Calculations on a neutral N atom interacting with a neutral Re atom in vacuum (lowest electronic state found, relative to the separate atoms) with scalar-relativistic MP2 (remark: not checked against measurements) yield a two-body interaction energy at 0.5 Å separation of 779.4 eV, a two-body interaction energy at 0.6 Å separation of 427.8 eV and a two-body interaction energy at 0.7 Å separation of 238.7 eV.
With scalar-relativistic Hartree-Fock, we obtain for a neutral N atom interacting with a neutral Mg atom in vacuum (lowest electronic state found, relative to the separate atoms) (remark: not checked against measurements) a two-body interaction energy at 0.3 Å separation of 922.1 eV, a two-body interaction energy at 0.35 Å separation of 644.7 eV, a two-body interaction energy at 0.4 Å separation of 458.4 eV, a two-body interaction energy at 0.45 Å separation of 331.5 eV, a two-body interaction energy at 0.5 Å separation of 243.5 eV and a two-body interaction energy at 0.6 Å separation of 138.3 eV.
Calculations on a neutral S atom interacting with a neutral Xe atom in vacuum (lowest electronic state found, relative to the separate atoms) with scalar-relativistic r2SCAN (remark: not checked against measurements) yield a two-body interaction energy at 1.2 Å separation of 78.17 eV, a two-body interaction energy at 1.3 Å separation of 52.75 eV, a two-body interaction energy at 1.4 Å separation of 35.03 eV, a two-body interaction energy at 1.5 Å separation of 22.91 eV, a two-body interaction energy at 1.6 Å separation of 14.77 eV and a two-body interaction energy at 1.8 Å separation of 5.836 eV.
With scalar-relativistic PBE0, we obtain for an isolated pair of neutral Pt and Pb atoms (lowest electronic state found, relative to the separate atoms) (remark: not checked against measurements; lacks spin-orbit coupling, which matters here) a two-body interaction energy at 1.2 Å separation of 160.0 eV, a two-body interaction energy at 1.3 Å separation of 103.7 eV, a two-body interaction energy at 1.4 Å separation of 67.06 eV, a two-body interaction energy at 1.5 Å separation of 42.39 eV, a two-body interaction energy at 1.6 Å separation of 25.55 eV and a two-body interaction energy at 1.8 Å separation of 7.290 eV.
Calculations on a neutral Ir atom interacting with a neutral Pb atom in vacuum (lowest electronic state found, relative to the separate atoms) with scalar-relativistic MP2 (remark: not checked against measurements; lacks spin-orbit coupling, which matters here) yield a two-body interaction energy at 2 Å separation of -0.483 eV and a two-body interaction energy at 2.2 Å separation of -2.833 eV.
Calculations on an isolated pair of neutral Sc and Se atoms (lowest electronic state found, relative to the separate atoms) with scalar-relativistic MP2 (remark: not checked against measurements) yield a two-body interaction energy at 0.25 Å separation of 7782.9 eV, a two-body interaction energy at 0.3 Å separation of 5065.7 eV, a two-body interaction energy at 0.35 Å separation of 3494.5 eV, a two-body interaction energy at 0.4 Å separation of 2502.6 eV, a two-body interaction energy at 0.45 Å separation of 1760.2 eV and a two-body interaction energy at 0.5 Å separation of 1261.3 eV.
With scalar-relativistic PBE0, we obtain for a neutral B atom interacting with a neutral Cs atom in vacuum (lowest electronic state found, relative to the separate atoms) (remark: not checked against measurements) a two-body interaction energy at 2 Å separation of 0.519 eV, a two-body interaction energy at 2.2 Å separation of -0.434 eV and a two-body interaction energy at 2.4 Å separation of -0.911 eV.
With scalar-relativistic MP2, we obtain for a homonuclear pair of neutral palladium atoms in isolation (lowest electronic state found, relative to the separate atoms) (remark: not checked against measurements; less sure, as one determinant describes the pair poorly) a two-body interaction energy at 0.45 Å separation of 4102.9 eV.
Calculations on a neutral K atom interacting with a neutral Se atom in vacuum (lowest electronic state found, relative to the separate atoms) with scalar-relativistic PBE0 (remark: not checked against measurements) yield a two-body interaction energy at 0.5 Å separation of 1215.2 eV, a two-body interaction energy at 0.6 Å separation of 676.5 eV, a two-body interaction energy at 0.7 Å separation of 413.7 eV, a two-body interaction energy at 0.8 Å separation of 269.4 eV, a two-body interaction energy at 0.9 Å separation of 179.3 eV and a two-body interaction energy at 1 Å separation of 119.4 eV.
Calculations on a neutral As atom interacting with a neutral Ir atom in vacuum (lowest electronic state found, relative to the separate atoms) with scalar-relativistic Hartree-Fock (remark: not checked against measurements) yield a two-body interaction energy at 0.35 Å separation of 8722.8 eV, a two-body interaction energy at 0.4 Å separation of 5968.1 eV, a two-body interaction energy at 0.45 Å separation of 4212.7 eV, a two-body interaction energy at 0.5 Å separation of 3019.3 eV, a two-body interaction energy at 0.6 Å separation of 1576.8 eV and a two-body interaction energy at 0.7 Å separation of 877.7 eV.
Calculations on a neutral Ti atom interacting with a neutral In atom in vacuum (lowest electronic state found, relative to the separate atoms) with scalar-relativistic LDA (remark: not checked against measurements) yield a two-body interaction energy at 2 Å separation of 0.767 eV, a two-body interaction energy at 2.2 Å separation of -1.122 eV and a two-body interaction energy at 2.4 Å separation of -1.915 eV.
Calculations on a neutral H atom interacting with a neutral Pb atom in vacuum (lowest electronic state found, relative to the separate atoms) with scalar-relativistic LDA (remark: not checked against measurements; lacks spin-orbit coupling, which matters here) yield a two-body interaction energy at 0.45 Å separation of 199.1 eV, a two-body interaction energy at 0.5 Å separation of 146.7 eV, a two-body interaction energy at 0.6 Å separation of 83.21 eV, a two-body interaction energy at 0.7 Å separation of 49.44 eV, a two-body interaction energy at 0.8 Å separation of 30.11 eV and a two-body interaction energy at 0.9 Å separation of 18.14 eV.